Simulation summary

Compound	Space group	Theory	Result
Ba4O3	P-43m, no. 215	r²SCAN+rVV10	gap slope with pressure 21.9 meV/GPa; computed gap slope with log volume -0.78 eV; computed least direct gap slope with log volume -0.47 eV; hydrostatic bulk modulus 35.5 GPa
BAsO3	P21/c, no. 14	r²SCAN+rVV10	gap slope with pressure -62.6 meV/GPa; computed gap slope with log volume 1.54 eV; computed least direct gap slope with log volume 1.00 eV; hydrostatic bulk modulus 24.6 GPa
Ru2SrBa3O9	P-3m1, no. 164	DFT (r2SCAN)	gap slope with pressure -5.6 meV/GPa; computed gap slope with log volume 0.58 eV; computed least direct gap slope with log volume 0.35 eV; log moment slope with log volume 0.58; hydrostatic bulk modulus 104 GPa
MoSrLiF6	P312, no. 149	r²SCAN+U	gap slope with pressure 37.0 meV/GPa; computed gap slope with log volume -2.14 eV; computed least direct gap slope with log volume -2.33 eV; log moment slope with log volume 0.02; hydrostatic bulk modulus 57.7 GPa
AlInO3	P63/mmc, no. 194	DFT (r2SCAN)	gap slope with pressure 36.5 meV/GPa; computed gap slope with log volume -7.59 eV; computed least direct gap slope with log volume -8.20 eV; hydrostatic bulk modulus 208 GPa
AlCeK2Si4O12	C2/c, no. 15	r²SCAN+U	gap slope with pressure -2.6 meV/GPa; computed gap slope with log volume 0.12 eV; computed least direct gap slope with log volume 0.12 eV; log moment slope with log volume 0.02; hydrostatic bulk modulus 47.7 GPa
Ir2Rb3H9	P63/mmc, no. 194	DFT (r2SCAN)	gap slope with pressure 15.2 meV/GPa; computed gap slope with log volume -0.29 eV; computed least direct gap slope with log volume -0.55 eV; hydrostatic bulk modulus 19.2 GPa
zirconium nitride chloride	R-3m, no. 166	r²SCAN+rVV10	gap slope with pressure -22.5 meV/GPa; computed gap slope with log volume 0.90 eV; computed least direct gap slope with log volume -0.43 eV; hydrostatic bulk modulus 39.9 GPa